PBE run on InAlSb2 [Cm] finished: shortest In–neighbor distance in the first coordination shell = 2.966 Å, longest In bond length in the first coordination shell = 3.800 Å
PBE run on CuAu-ordered InGaSb2 [P-4m2] finished: cell volume per atom = 33.1 A^3/atom